| formula | symmetry | system | method | remark | result |
|---|---|---|---|---|---|
| FeRuCaP2 | I-4m2, tetragonal | point defect Ru_P^{×}, 25-atom cell, from the pure elements | r2SCAN | doubtful: it includes the strain energy of another functional's geometry | formation enthalpy 3.27 eV |
| Mn2Fe3Pd3Ni2 | P4mm | (110) surface, 3.8 Å film | PBEsol | not the ground state | electronic DOS in a window of about ±0.2 eV centered on the Fermi energy 0.879 states/eV per atom; spin polarisation in the vicinity of the Fermi level -54.92 %; largest atomic spin magnetic moment 4.176 μ_B |
| AgRb2AsS4 | P-1, triclinic | point defect V_Rb^{×} (8-fold site), 32-atom cell | r2SCAN | - | mean radial shift ⟨Δr⟩ of the defect's first neighbours (negative if inward) 0.056 Å; maximum host-atom displacement Δr_max 0.557 Å |
| CsCu2Cl2I | P21/m | (100) surface, 7.1 Å film | HSE06 | - | average nearest-neighbor distance ⟨dNN⟩ 2.566 Å; film thickness (nucleus to nucleus) 5.614 Å; minimum interatomic distance 2.317 Å |